Q: What does ωB97M(2)//PBE0-D3(BJ) give for the gas-phase reaction SiMe3(OMe) + NH3 → SiMe3(NH2) + MeOH (remark: not checked against measurements; the barrier from the reactants' complex may be much higher)?
A: The one-step activation enthalpy at 298 K relative to the separated reactants is 146.1 kJ/mol.

Q: What does DFT (r2SCAN) give for Si-doped t-HfO2 (P42/nmc, 6.25% Si on cation sites) (film constrained in plane to the (001) net of the polar phase, biaxially strained by -2%, own lowest-energy orientation, alloy modeled by one Hf30Si2O64 SQS) (remark: not checked against measurements; the tetragonal cell is distorted, and is tetragonal only on average)?
A: The shortest pseudocubic lattice parameter is 4.897 angstrom, the middle pseudocubic lattice parameter is 5.192 angstrom and the long-axis lattice parameter of the pseudocubic cell is 5.256 angstrom.

Task: estimate the CCSD(T)//ωB97X-D3(BJ) result for the gas-phase dissociation TiCl3(OSiH3) → TiCl2(OSiH3) + Cl (remark: not checked against measurements; some of this molecule's thresholds have a large triples correction).
Answer: bond dissociation energy at 0 K 4.06 eV

Q: What does vdW-DF2 give for Si(nPr)Cl3 adsorbed on bare β-Mo2N(001) (coverage 0.69 per nm², reacted: split into SiC3H7Cl2 (on Mo) and Cl (on Mo), 1 Si-Cl bond opened) (remark: the same calculation in r2SCAN+rVV10 missed its lab check; the surface is metastable, as it has a lower form; other products may be lower)?
A: The reactive adsorption energy from the gas (negative if exothermic) is -2.90 eV.

Task: estimate the ωB97M-V//ωB97X-D3(BJ) result for the gas-phase dissociation Mg(NH2)(NEtMe) → Mg(NEtMe) + NH2 (remark: not checked against measurements).
Answer: bond dissociation energy at 0 K 3.70 eV

Task: estimate the PBE0-D3(BJ) result for the gas-phase reaction SbMe2(SH) → SbMe2 + SH (remark: not checked against measurements).
Answer: BDE at 298 K 271.3 kJ/mol and entropy of reaction at 298 K and 1 bar 144 J/(mol K)

Task: estimate the rev-vdW-DF2//r2SCAN+rVV10 result for the removal of one surface atom as NH3(g) on initially bare GaN(10-10), after adsorbing 6.1 HF per nm² (0.99 nm² cell) (remark: not checked against measurements; an upper bound).
Answer: ΔE_removal at the most favorable site found, with any ligands drawn from the surface 5.38 eV

Q: What does B3LYP-D4/C-PCM give for the second transition state in the aqueous cleavage of the Si-N bond of Si(OSiH3)2(OH)-NHSiH3 (a cluster model of silicon oxynitride) by HF (3 further explicit waters, etchant at 1 mol/L, associative path; at this point: H transfer)?
A: The Si–N_LG distance (LG: leaving group) is 1.803 angstrom and the magnitude of the imaginary wavenumber is 787 1/cm.